Computed values

Formula & Space group & System & Method & μ(N) [μB] \\
\hline
cobalt & Fm-3m, #225 & N–N interstitial–interstitial complex, 108-site supercell, N–N distance 4.96 Å, no shared host neighbors, each N coordinated by 6 Co & DFT (r2SCAN) & 0.03 \\